Within HSE06, Mo2NdSbO9 in C2/c, No. 15 (remark: 4f levels left out) is found to have a calculated minimum vertical gap between the valence and conduction bands of 4.33 eV, a calculated fundamental gap including spin–orbit effects of 4.27 eV and a calculated lowest direct energy gap with spin–orbit effects of 4.32 eV.
Within r²SCAN+rVV10, RhSrSi in P4/nmm, No. 129 is found to have a bulk elastic modulus of 42 GPa.